{"compound": "Ta8Ru3Zn", "space_group": "P4/mmm", "system": "lattice parameters set to Zr8Ru3Zn values", "method": "GGA-PBEsol", "DOS near E_F (about ±0.4 eV) [states/eV per atom]": 0.965, "elastic tensor component C11 [GPa]": 131.1, "elastic tensor component C12 [GPa]": 119.0, "elastic tensor component C13 [GPa]": 68.94, "elastic tensor component C33 [GPa]": 21.62, "elastic tensor component C44 [GPa]": 40.19}
{"compound": "Zr3InN2", "space_group": "P6_3/mmc", "system": "P = 4 GPa", "method": "TM", "DOS near E_F (about ±0.4 eV) [states/eV per atom]": 0.477}
{"compound": "Co2PtPd", "space_group": "P4/mmm", "system": "AFM stacking of FM (100) layers", "method": "DFT-LDA", "DOS near E_F (about ±0.4 eV) [states/eV per atom]": 1.669, "largest local magnetic moment (spin contribution) [μ_B]": 1.649}
{"compound": "Ti2WMoSe8", "space_group": "Cm", "method": "r2SCAN+rVV10", "DOS near E_F (about ±0.4 eV) [states/eV per atom]": 0.521}